Task: estimate the r2SCAN meta-GGA result for a (0001)-oriented ZnPtSbO₆ surface [P3̄1c] (outermost layer a half layer of Zn, subsurface 3 O).
Answer: surface energy γ 0.5 J/m2

Q: What does r2SCAN meta-GGA give for a (111)-oriented L21 Co₂TaAl surface (outermost layer a half layer of Al, subsurface Co)?
A: The surface energy γ is 3.1 J/m2.

Q: What does r²SCAN+U give for a (001)-oriented Ba₂Ni₂ClF₇ surface [P2₁/m] (outermost layer Cl, subsurface Ba)?
A: The surface energy γ is 0.5 J/m2.

Task: estimate the r²SCAN+U+rVV10 result for the (110) face of rubidium tetrachloromanganate(II) [I4/mmm] (outermost layer a half layer of Cl, subsurface Rb₂MnCl₂).
Answer: surface energy γ 0.3 J/m2

Task: estimate the r2SCAN meta-GGA result for a (001)-oriented silver(II) oxide surface [P2₁/c] (outermost layer O, subsurface 2 Ag).
Answer: surface energy γ 1.1 J/m2

Task: estimate the r2SCAN meta-GGA result for a (101)-oriented In₄GeS₃ surface [I4/mmm] (outermost layer a half layer of InS, subsurface InS and InGe).
Answer: surface energy γ 0.4 J/m2

Task: estimate the r2SCAN meta-GGA result for a (0001)-oriented Ti₄SnS₈ surface [R3̄m] (outermost layer a half layer of Sn, subsurface 4 S).
Answer: surface energy γ 0.1 J/m2

Task: estimate the r2SCAN meta-GGA result for a (101)-oriented TlCu₂S₂ surface [I4/mmm] (outermost layer S, subsurface Cu).
Answer: surface energy γ 0.4 J/m2

Task: estimate the r2SCAN meta-GGA result for a (100)-oriented Ti₆Pt₇Al₁₆ surface [Fm3̄m] (outermost layer a half layer of Pt, subsurface Ti).
Answer: surface energy γ 1.9 J/m2

Q: What does r²SCAN+rVV10 give for the (010) surface of Cs3AlTe3 [P21/c] (ending in Cs over Te)?
A: The surface energy γ is 0.2 J/m2.

Q: What does r²SCAN+rVV10 give for a (100)-oriented PtSnSe₄ surface [C2/m] (outermost layer Se, subsurface Se and PtSn)?
A: The surface energy γ is 0.2 J/m2.

Q: What does r²SCAN+U give for a (011)-oriented nickel molybdate surface [Cmcm] (outermost layer 3 O, subsurface O)?
A: The surface energy γ is 0.6 J/m2.

Task: estimate the r2SCAN meta-GGA result for the (111) surface of GdIn3 [Pm-3m] (ending in GdIn3 over GdIn3).
Answer: surface energy γ 0.8 J/m2

Q: What does r²SCAN+rVV10 give for the (010) surface of BaAu2SbAs [P21/m] (ending in BaAu2SbAs over BaAu2SbAs)?
A: The surface energy γ is 0.8 J/m2.

Q: What does r2SCAN meta-GGA give for a (110)-oriented AlCrTaO₆ surface [P4₂nm] (outermost layer 3 O, subsurface Al₂Cr₂Ta₂O₆)?
A: The surface energy γ is 0.9 J/m2.

Task: estimate the r2SCAN meta-GGA result for the (10-10) surface of HfTiP [P-62m] (ending in Hf over P).
Answer: surface energy γ 1.9 J/m2